- the gas-phase dissociative electron attachment e⁻ + SiF3(SMe) → SiF2(SMe)⁻ + F: PBE0-D3(BJ)//ωB97X-D3(BJ) (remark: not checked against measurements) thermochemical reaction threshold ΔE(0 K) 4.50 eV